formula & case & functional & remark & result \\
\hline
IrO2/o-Hf0.5Zr0.5O2/IrO2 stack in short circuit ((001)-oriented Pca2_1 film, O-terminated (100) electrodes) & 8 cation planes thick, ordered alloy, rutile IrO2 strained to fit the film, abrupt single-domain model, polarization counted from cubic fluorite, with 1 O added for each outermost cation at its top interface, at the top electrode & LDA on r2SCAN+rVV10 geometries & the same calculation in r2SCAN+rVV10 missed its lab check; carriers spilled into the film in r2SCAN+rVV10, so barriers and fields reflect a pinned band edge, not the interface; includes any change in the interface's bonding & change in electron Schottky barrier height on polarization reversal (P away from minus toward the electrode) -1.14 eV \\
shorted FeCAP made of (111)-oriented Pca21 HfO2 and Ru(0001) electrodes & 6 cation planes thick, hcp Ru strained to fit the film, abrupt single-domain model, polarization counted from cubic fluorite, with 1/2 F added for each outermost cation at its top interface, at the top electrode & RPBE on r2SCAN+rVV10 geometries & the same calculation in r2SCAN+rVV10 missed its lab check; includes any change in the interface's bonding & change in electron Schottky barrier height on polarization reversal (P away from minus toward the electrode) 0.32 eV \\
FE HfO2(001) (Pca2_1) between Si-terminated WSi2(001) plates with no voltage across them & 8 cation planes thick, tetragonal WSi2 strained to fit the film, abrupt single-domain model, polarization counted from cubic fluorite & TASK on r2SCAN+rVV10 geometries & the same calculation in r2SCAN+rVV10 missed its lab check; includes any change in the interface's bonding & change in electron Schottky barrier height on polarization reversal (P away from minus toward the electrode) -1.07 eV \\
wurtzite-phase Zn0.67Mg0.33O (0001) layer between two grounded N-terminated ZrN (111) contacts & film thickness 8 cation planes, less abundant cation ordered in zigzag chains, rock-salt-structured ZrN strained in-plane to match the film, atomically sharp interfaces, single-domain state & LDA on r2SCAN+rVV10 geometries & the same calculation in r2SCAN+rVV10 missed its lab check; an electrode reconstructed; a band edge is near the Fermi level in r2SCAN+rVV10, so carriers may spill into the film; includes any change in the interface's bonding & change in electron Schottky barrier height on polarization reversal (P away from minus toward the electrode) 0.57 eV \\
a shorted capacitor of polar (Pca21) ZrO2 (001) between Mo(110) electrodes & 8 cation planes thick, bcc Mo strained to fit the film, abrupt single-domain model, polarization counted from cubic fluorite, with 1 O added for each outermost cation at its top interface, at the top electrode & TASK on r2SCAN+rVV10 geometries & the same calculation in r2SCAN+rVV10 missed its lab check; includes any change in the interface's bonding & change in electron Schottky barrier height on polarization reversal (P away from minus toward the electrode) 0.37 eV \\
shorted FeCAP made of (001)-oriented Pca21 Hf0.5Zr0.5O2 and Ta(110) electrodes & single-domain cation-ordered film of 8 cation layers, sharp interfaces, bcc Ta electrodes strained to the film lattice, P relative to cubic fluorite & PBEsol on r2SCAN+rVV10 geometries & the same calculation in r2SCAN+rVV10 missed its lab check; includes any change in the interface's bonding & change in electron Schottky barrier height on polarization reversal (P away from minus toward the electrode) -0.53 eV \\
a shorted capacitor of polar (Pca21) ZrO2 (001) between Ti-ended TiN(111) electrodes & 8 cation planes thick, rock-salt TiN strained to fit the film, abrupt single-domain model, polarization counted from cubic fluorite, with 1/2 O added for each outermost cation at its top interface, at the bottom electrode & spin-polarized r2SCAN+rVV10 on geometries relaxed without spin & the same calculation in r2SCAN+rVV10 missed its lab check; a band edge is near the Fermi level in r2SCAN+rVV10, so carriers may spill into the film; electrons in the film probably pin an interface's barrier; includes any change in the interface's bonding & change in electron Schottky barrier height on polarization reversal (P away from minus toward the electrode) 0.63 eV \\
wurtzite Al0.67Sc0.33N(0001) thin-film capacitor with its top and bottom Mo(110) electrodes shorted together & 8 cation planes thick, ordered alloy with zigzag chains of the rarer cation, at -1% biaxial strain, bcc Mo strained to fit the film, abrupt single-domain model & TASK on r2SCAN+rVV10 geometries & the same calculation in r2SCAN+rVV10 missed its lab check; the electrode is strained by up to 5.3%; includes any change in the interface's bonding & change in electron Schottky barrier height on polarization reversal (P away from minus toward the electrode) 0.13 eV \\
ferroelectric orthorhombic (Pca2_1) Hf0.5Zr0.5O2(001) sandwiched between IrAl(110) electrodes under short-circuit conditions & monodomain ordered-alloy ferroelectric 8 cation layers thick, CsCl-type IrAl constrained to its in-plane lattice, abrupt interfaces, polarization with respect to Fm-3m fluorite & PBEsol on r2SCAN+rVV10 geometries & the same calculation in r2SCAN+rVV10 missed its lab check; includes any change in the interface's bonding & change in electron Schottky barrier height on polarization reversal (P away from minus toward the electrode) -0.28 eV \\
shorted FeCAP made of (001)-oriented Pca21 Hf0.5Zr0.5O2 and Mo(110) electrodes & 8 cation planes thick, ordered alloy, bcc Mo strained to fit the film, abrupt single-domain model, polarization counted from cubic fluorite, with Sr in place of all the outermost cations and 1 O removed for each outermost cation at its top interface, at the bottom electrode & TASK on r2SCAN+rVV10 geometries & the same calculation in r2SCAN+rVV10 missed its lab check; includes any change in the interface's bonding & change in electron Schottky barrier height on polarization reversal (P away from minus toward the electrode) 0.45 eV \\
a shorted capacitor of polar (Pca21) Hf0.5Zr0.5O2 (001) between O-ended RuO2(100) electrodes & 8 cation planes thick, ordered alloy, rutile RuO2 strained to fit the film, abrupt single-domain model, polarization counted from cubic fluorite, with 1/2 O added and 1/2 H added for each outermost cation at its top interface, at the top electrode & RPBE on r2SCAN+rVV10 geometries & the same calculation in r2SCAN+rVV10 missed its lab check; sensitive to spin; includes any change in the interface's bonding & change in electron Schottky barrier height on polarization reversal (P away from minus toward the electrode) -0.03 eV \\
polar orthorhombic Hf0.5Zr0.5O2(111) thin film (space group Pca2_1) with rhodium (111) top and bottom electrodes shorted together & film thickness 10 cation planes, chemically ordered alloy, face-centered cubic rhodium strained in-plane to match the film, atomically sharp interfaces, single-domain state, P measured from cubic fluorite & PBEsol with a finer k-mesh on r2SCAN+rVV10 geometries & the same calculation in r2SCAN+rVV10 missed its lab check; includes any change in the interface's bonding & change in electron Schottky barrier height on polarization reversal (P away from minus toward the electrode) -0.09 eV \\
ZrB2/o-Hf0.5Zr0.5O2/ZrB2 stack in short circuit ((001)-oriented Pca2_1 film, Zr-terminated (0001) electrodes) & monodomain ordered-alloy ferroelectric 8 cation layers thick, AlB2-type ZrB2 constrained to its in-plane lattice, abrupt interfaces, polarization with respect to Fm-3m fluorite & r2SCAN+rVV10 & this method missed its lab check; includes any change in the interface's bonding & change in electron Schottky barrier height on polarization reversal (P away from minus toward the electrode) 0.71 eV; effective screening length λ 0.067 Å \\
a shorted capacitor of wurtzite Al0.67Sc0.33N (0001) between Ti-ended TiN(111) electrodes & 8 cation planes thick, ordered alloy with zigzag chains of the rarer cation, rock-salt TiN strained to fit the film, single domain, with Y in place of all the outermost cations at its top interface, at the bottom electrode & RPBE on r2SCAN+rVV10 geometries & the same calculation in r2SCAN+rVV10 missed its lab check; the electrode is strained by up to 5.6%; an interface reacted; carriers spilled into the film in r2SCAN+rVV10, so barriers and fields reflect a pinned band edge, not the interface; includes any change in the interface's bonding & change in electron Schottky barrier height on polarization reversal (P away from minus toward the electrode) -1.10 eV \\
a shorted capacitor of polar (Pca21) ZrO2 (001) between Ti-ended TiC(111) electrodes & 8 cation planes thick, rock-salt TiC strained to fit the film, abrupt single-domain model, polarization counted from cubic fluorite & r2SCAN+rVV10 & this method missed its lab check; includes any change in the interface's bonding & change in electron Schottky barrier height on polarization reversal (P away from minus toward the electrode) 0.13 eV; effective screening length λ 0.011 Å \\
polar orthorhombic Hf0.5Zr0.5O2(111) thin film (space group Pca2_1) with iridium (111) top and bottom electrodes shorted together & 6 cation planes thick, ordered alloy, fcc Ir strained to fit the film, abrupt single-domain model, polarization counted from cubic fluorite, with 1/2 O removed and 1/2 F added for each outermost cation at its top interface, at the top electrode & TASK on r2SCAN+rVV10 geometries & the same calculation in r2SCAN+rVV10 missed its lab check; includes any change in the interface's bonding & change in electron Schottky barrier height on polarization reversal (P away from minus toward the electrode) -0.25 eV \\
a shorted capacitor of polar (Pca21) Hf0.5Zr0.5O2 (001) between Ti-ended TiN(111) electrodes & 8 cation planes thick, ordered alloy, rock-salt TiN strained to fit the film, abrupt single-domain model, polarization counted from cubic fluorite, with 1/2 O added and 1/2 H added for each outermost cation at its top interface, at the top electrode & TASK on r2SCAN+rVV10 geometries & the same calculation in r2SCAN+rVV10 missed its lab check; includes any change in the interface's bonding & change in electron Schottky barrier height on polarization reversal (P away from minus toward the electrode) -0.20 eV \\
wurtzite-phase Al0.86B0.14N (0001) layer between two grounded N-terminated VN (111) contacts & single-domain film 8 cation planes thick, less abundant cation ordered in zigzag chains, VN in the rock-salt structure strained to match the film & LDA on r2SCAN+rVV10 geometries & the same calculation in r2SCAN+rVV10 missed its lab check; an electrode reconstructed; an interface reacted; sensitive to spin; includes any change in the interface's bonding & change in electron Schottky barrier height on polarization reversal (P away from minus toward the electrode) 0.19 eV \\
short-circuited Au/PbTiO3/Au heterostructure (tetragonal P4mm film, all layers (001)-oriented) & 17 cation monolayers, PbO terminal planes, fcc Au metal strained in-plane to the ferroelectric, atomically sharp single-domain model & RPBE on r2SCAN+rVV10 geometries & the same calculation in r2SCAN+rVV10 missed its lab check; the electrode is strained by up to 5.7%; includes any change in the interface's bonding & change in electron Schottky barrier height on polarization reversal (P away from minus toward the electrode) 1.05 eV \\
wurtzite Al0.67Sc0.33N(0001) thin-film capacitor with its top and bottom Pt(111) electrodes shorted together & 8 cation planes thick, ordered alloy with zigzag chains of the rarer cation, fcc Pt strained to fit the film, abrupt single-domain model, with W in place of the metal of the electrode's first plane at its top interface, at the top electrode & r2SCAN+rVV10 & this method missed its lab check; an electrode reconstructed; includes any change in the interface's bonding & change in electron Schottky barrier height on polarization reversal (P away from minus toward the electrode) -0.86 eV; effective screening length λ -0.034 Å \\
a shorted capacitor of polar (Pca21) HfO2 (001) between Au(111) electrodes & 8 cation planes thick, fcc Au strained to fit the film, abrupt single-domain model, polarization counted from cubic fluorite & TASK on r2SCAN+rVV10 geometries & the same calculation in r2SCAN+rVV10 missed its lab check; an electrode reconstructed; includes any change in the interface's bonding & change in electron Schottky barrier height on polarization reversal (P away from minus toward the electrode) -0.15 eV \\
wurtzite-phase AlN (0001) layer between two grounded Ti-terminated TiN (111) contacts & 8 cation planes thick, rock-salt TiN strained to fit the film, abrupt single-domain model, with 1/3 N removed for each outermost cation at its top interface, at the top electrode & PBEsol on r2SCAN+rVV10 geometries & the same calculation in r2SCAN+rVV10 missed its lab check; sensitive to spin; includes any change in the interface's bonding & change in electron Schottky barrier height on polarization reversal (P away from minus toward the electrode) -0.64 eV \\
a shorted capacitor of polar (Pca21) HfO2 (001) between W(110) electrodes & 8 cation planes thick, bcc W strained to fit the film, abrupt single-domain model, polarization counted from cubic fluorite, with 1/2 H added for each outermost cation at its top interface, at the top electrode & RPBE on r2SCAN+rVV10 geometries & the same calculation in r2SCAN+rVV10 missed its lab check; includes any change in the interface's bonding & change in electron Schottky barrier height on polarization reversal (P away from minus toward the electrode) -0.17 eV \\
wurtzite Al0.67Sc0.33N(0001) thin-film capacitor with its top and bottom Pd(110) electrodes shorted together & single-domain ordered-alloy slab with 8 cation planes, minority cations forming zigzag chains, fcc palladium strained to fit the slab, atomically abrupt interfaces & spin-polarized r2SCAN+rVV10 on geometries relaxed without spin & the same calculation in r2SCAN+rVV10 missed its lab check; the electrode is strained by up to 5.6%; an electrode reconstructed; includes any change in the interface's bonding & change in electron Schottky barrier height on polarization reversal (P away from minus toward the electrode) 0.79 eV \\
a shorted capacitor of polar (Pca21) ZrO2 (111) between Ru(0001) electrodes & 6 cation planes thick, hcp Ru strained to fit the film, abrupt single-domain model, polarization counted from cubic fluorite, with 1/2 O added and 1/2 H added for each outermost cation at its top interface, at the top electrode & TASK on r2SCAN+rVV10 geometries & the same calculation in r2SCAN+rVV10 missed its lab check; includes any change in the interface's bonding & change in electron Schottky barrier height on polarization reversal (P away from minus toward the electrode) -0.36 eV \\
RuAl(001)/KNbO3(001)/RuAl(001) capacitor (P4mm film, Ru-terminated electrodes) under short-circuit boundary conditions & 16 cation planes thick, ending in NbO2 below and KO above, CsCl-type RuAl strained to fit the film, abrupt single-domain model, at the bottom electrode & RPBE on r2SCAN+rVV10 geometries & the same calculation in r2SCAN+rVV10 missed its lab check; the electrode is strained by up to 5.8%; sensitive to the k-mesh; carriers spilled into the film in r2SCAN+rVV10, so barriers and fields reflect a pinned band edge, not the interface; includes any change in the interface's bonding & change in electron Schottky barrier height on polarization reversal (P away from minus toward the electrode) 0.76 eV \\
wurtzite Al0.67Sc0.33N(0001) sandwiched between short-circuited Ru(0001) electrodes & 10 cation layers thick, ordered alloy with zigzag minority-cation chains, hcp Ru strained to match the film, single domain, abrupt interfaces & RPBE on r2SCAN+rVV10 geometries & the same calculation in r2SCAN+rVV10 missed its lab check; includes any change in the interface's bonding & change in electron Schottky barrier height on polarization reversal (P away from minus toward the electrode) -0.32 eV \\
a shorted capacitor of polar (Pca21) ZrO2 (001) between N-ended ZrN(111) electrodes & 8 cation planes thick, rock-salt ZrN strained to fit the film, single domain, polarization counted from cubic fluorite & RPBE on r2SCAN+rVV10 geometries & the same calculation in r2SCAN+rVV10 missed its lab check; the electrode is strained by up to 6.2%; an electrode reconstructed; an interface reacted; includes any change in the interface's bonding & change in electron Schottky barrier height on polarization reversal (P away from minus toward the electrode) 0.58 eV \\
a shorted capacitor of polar (Pca21) Hf0.5Zr0.5O2 (001) between Ta-ended TaN(111) electrodes & 8 cation planes thick, ordered alloy, rock-salt TaN strained to fit the film, abrupt single-domain model, polarization counted from cubic fluorite, with 1 O added for each outermost cation at its top interface, at the bottom electrode & RPBE on r2SCAN+rVV10 geometries & the same calculation in r2SCAN+rVV10 missed its lab check; an electrode reconstructed; includes any change in the interface's bonding & change in electron Schottky barrier height on polarization reversal (P away from minus toward the electrode) -0.73 eV \\